First-principles data

AgCu₂Pd₃ [P3̄m1, no. 164]
functional: EAM (force field)
remark: without LO-TO splitting
highest phonon wavenumber at q = 0 (without LO–TO splitting): 234 cm-1

BeZn2STe2 [P63mc], -1.5% biaxial strain in the (11-20) plane
functional: r2SCAN meta-GGA
strain energy per atom: 4.123 meV/atom
half-trace of the in-plane stress tensor (compression negative): -1.880 GPa